First-principles data

InAs [F-43m], in compression along [110], other stresses relaxed; DFT-r2SCAN; minimum Christoffel stiffness over all directions and polarizations (12% strain in compression) 1.3 GPa
ZrO₂ [#29], polar orthorhombic structure, axes b < c < a, in shear on (001) along [100], other stresses relaxed; DFT-r2SCAN; minimum eigenvalue of the acoustic tensor at 6.1% shear strain 32.1 GPa
PtAl2 [Fm-3m], fluorite-type structure, in shear on (111) along [11-2], other stresses relaxed; DFT-r2SCAN; minimum eigenvalue of the acoustic tensor at 14% shear strain 4.0 GPa
RuSi [#221], in shear on (001) along [100], other stresses relaxed; DFT-r2SCAN (remark: past the first instability in r2SCAN); minimum eigenvalue of the acoustic tensor at 14% shear strain 57.6 GPa; minimum eigenvalue of the acoustic tensor at 17.5% shear strain 45.7 GPa; minimum eigenvalue of the acoustic tensor at 28% shear strain 13.7 GPa
BaF₂ [#225], fluorite-type structure, in shear on (001) along [100], other stresses relaxed; DFT-r2SCAN; minimum eigenvalue of the acoustic tensor at 21% shear strain 13.2 GPa; minimum eigenvalue of the acoustic tensor at 28% shear strain 6.2 GPa
W₅Si₃ [#140], W5Si3-type structure, in tension along [110], other stresses relaxed; DFT-r2SCAN (remark: past the first instability in r2SCAN); minimum eigenvalue of the acoustic tensor at 12.5% tensile strain -1558.8 GPa